{"formula": "gaseous Mg(NHMe)2", "case": "name: bis(methylamido)magnesium", "xc": "binary-encounter-Bethe (BEB) theory on G0W0 levels//ωB97X-D3(BJ)", "remark": "not checked against measurements", "electron ionization (EI) cross-section peak energy [eV]": 68}
{"formula": "gaseous SnMe2(OMe)", "case": "name: methoxodimethyltin", "xc": "binary-encounter-Bethe (BEB) theory on G0W0 levels//ωB97X-D3(BJ)", "remark": "not checked against measurements", "electron ionization (EI) cross-section peak energy [eV]": 70}
{"formula": "gaseous Sn(MeCp)2", "case": "name: bis(methylcyclopentadienyl)tin", "xc": "binary-encounter-Bethe (BEB) theory on Hartree-Fock orbitals with an ωB97M-V threshold", "remark": "not checked against measurements", "electron ionization (EI) cross-section peak energy [eV]": 69}
{"formula": "gaseous Ga(C5Me5)", "case": "name: (pentamethylcyclopentadienyl)gallium", "xc": "binary-encounter-Bethe (BEB) theory on G0W0 levels//ωB97X-D3(BJ)", "remark": "not checked against measurements", "electron ionization (EI) cross-section peak energy [eV]": 70}
{"formula": "gaseous AlH(NCO)", "case": "name: hydrido(isocyanato)aluminium", "xc": "binary-encounter-Bethe (BEB) theory on G0W0 levels//ωB97X-D3(BJ)", "remark": "not checked against measurements", "electron ionization (EI) cross-section peak energy [eV]": 73}
{"formula": "gaseous GaH2(NiPr2)", "case": "name: (diisopropylamido)dihydridogallium", "xc": "binary-encounter-Bethe (BEB) theory on G0W0 levels//ωB97X-D3(BJ)", "remark": "not checked against measurements", "electron ionization (EI) cross-section peak energy [eV]": 74}
{"formula": "gaseous AlHF", "case": "name: fluorohydridoaluminium", "xc": "binary-encounter-Bethe (BEB) theory on G0W0 levels//ωB97X-D3(BJ)", "remark": "not checked against measurements", "electron ionization (EI) cross-section peak energy [eV]": 72}
{"formula": "gaseous SiCpF3", "case": "name: (cyclopentadienyl)trifluorosilane", "xc": "binary-encounter-Bethe (BEB) theory on G0W0 levels//ωB97X-D3(BJ)", "remark": "not checked against measurements", "electron ionization (EI) cross-section peak energy [eV]": 86}
{"formula": "gaseous Sn(OH)3", "case": "name: trihydroxotin", "xc": "binary-encounter-Bethe (BEB) theory on G0W0 levels//ωB97X-D3(BJ)", "remark": "not checked against measurements", "electron ionization (EI) cross-section peak energy [eV]": 82}
{"formula": "gaseous HCOOH", "case": "name: formic acid", "xc": "binary-encounter-Bethe (BEB) theory on G0W0 levels//ωB97X-D3(BJ)", "remark": "not checked against measurements", "electron ionization (EI) cross-section peak energy [eV]": 95}
{"formula": "gaseous Ge(OH)(dmap)", "case": "name: (1-dimethylamino-2-propoxo)(hydroxo)germanium", "xc": "binary-encounter-Bethe (BEB) theory on G0W0 levels//ωB97X-D3(BJ)", "remark": "not checked against measurements", "electron ionization (EI) cross-section peak energy [eV]": 76}
{"formula": "gaseous SiF2Br", "case": "name: bromodifluorosilyl radical", "xc": "binary-encounter-Bethe (BEB) theory on G0W0 levels//ωB97X-D3(BJ)", "remark": "not checked against measurements", "electron ionization (EI) cross-section peak energy [eV]": 80}
{"formula": "gaseous SbMe2(NiPr2)", "case": "name: (diisopropylamido)dimethylantimony", "xc": "binary-encounter-Bethe (BEB) theory on G0W0 levels//ωB97X-D3(BJ)", "remark": "not checked against measurements", "electron ionization (EI) cross-section peak energy [eV]": 69}
{"formula": "gaseous Se(NH2)(NHtBu)", "case": "name: amido(tert-butylamido)selenium", "xc": "binary-encounter-Bethe (BEB) theory on G0W0 levels//ωB97X-D3(BJ)", "remark": "not checked against measurements", "electron ionization (EI) cross-section peak energy [eV]": 70}
{"formula": "gaseous CCl2BrI", "case": "name: bromodichloroiodomethane", "xc": "binary-encounter-Bethe (BEB) theory on G0W0 levels//ωB97X-D3(BJ)", "remark": "not checked against measurements", "electron ionization (EI) cross-section peak energy [eV]": 63}
{"formula": "gaseous GaMe2(OiPr)", "case": "name: isopropoxodimethylgallium", "xc": "binary-encounter-Bethe (BEB) theory on G0W0 levels//ωB97X-D3(BJ)", "remark": "not checked against measurements", "electron ionization (EI) cross-section peak energy [eV]": 76}